According to PBE0-D3(BJ) on r²SCAN+rVV10 geometries, one N2 molecule in amorphous AlN (at one cell's lowest site, centred 1.93 Å from the nearest atom of the undisturbed glass, closest contact N to Al 2.11 Å) (remark: not checked against measurements; a learned potential made the glass; bonds of the glass change; for the intact gas, which may also react with the glass; the gas is partly an ion, which semilocal DFT favours) has a solution energy (from the free gas, negative if bound) of 1.77 eV.

According to DFT (r2SCAN), H interstitial in amorphous In-Ga-Zn-O (In:Ga:Zn = 1:3:2) (+1 charge, hydroxyl H on an O linked to Ga at 2.05 Å and In at 2.28, 2.34 Å, next O at 1.78 Å from H) (remark: a learned potential made the glass; this method's wavenumbers just missed their lab check) has a harmonic O-H stretch wavenumber of 3228 cm-1, a O-H bond length of 0.991 Å and a Bader charge of H of 0.61 e.